Calculated properties

According to PBE0-D3(BJ), gaseous Nb(NtBu)(NEtMe)3 has a dipole moment μ of 0.97 D, an E_HOMO of -5.58 eV, a computed HOMO–LUMO gap of 5.32 eV, a zero-point correction of 1198.8 kJ/mol, a standard molar entropy S°_m(298 K) of 727 J/(mol K) and a harmonic wavenumber of the strongest infrared band of 2977 cm⁻¹.
According to scalar-relativistic r2SCAN, the K–Cd pair (neutral atoms, isolated) (lowest state found, a positive value means Cd is the positive end of the dipole) has an electric dipole moment at an internuclear distance of 3.25 Å of -1.23 D and an electric dipole moment at an internuclear distance of 3.5 Å of -1.55 D.